When a surface Hf atom (bonded to 7 O, and to Cl of the adsorbate; 1.5 Å below the adsorbate-free surface's top heavy atom) beside the adsorbed product of the step HfCl3* → HfCl2* + Cl* (earlier: HfCl4 dissociates at its bond to Cl) on clean (-111)-oriented monoclinic HfO2 surface (coverage 0.76 × 10¹⁴ cm⁻²) is calculated with PBEsol ΔSCF on r²SCAN+rVV10 geometries (remark: its lab check passed, but had no case like this; its calibration, in a metal, may not carry over; the product may have lower forms; less sure for a transition metal in a compound), the core-level Hf 4f7/2 binding energy (from the vacuum level of the adsorbate-free surface, calibrated to one measured line) is 21.27 eV.